With rev-vdW-DF2, we obtain for SiH2I2 adsorbed on Si-terminated Mo3Si(110) precovered with 3.7 N(CH3)2 per nm² (1.35 nm² cell) (remark: the layer rearranges into a higher form than its reference, and a lower one may exist; the search may have missed a lower arrangement of the layer) a shortest Si–Mo bond length between adsorbate and surface of 2.53 angstrom, a nearest-neighbor distance from adsorbate Si to surface Si of 2.63 angstrom, a shortest H–Mo bond length between adsorbate and surface of 1.82 angstrom, a largest I-Si bond length inside the adsorbate of 2.62 angstrom and a largest Si-H bond length inside the adsorbate of 1.72 angstrom.